Computed values

* freestanding ZrO₂ membrane with (101) faces and 6 cation layers, derived from the tetragonal P42/nmc polymorph, indexed on a 3.6 × 3.6 × 5.2 Å cell, bare, doped with 1 Y for Zr and 1 interstitial H per 45 Å² cell, dopants in the second cation layer: r²SCAN on r²SCAN+rVV10 geometries (remark: the same calculation in r2SCAN+rVV10 missed its lab check; the doped film is only metastable with the dopants in the middle) segregation energy from the film's middle (negative if favorable) -0.274 eV per Y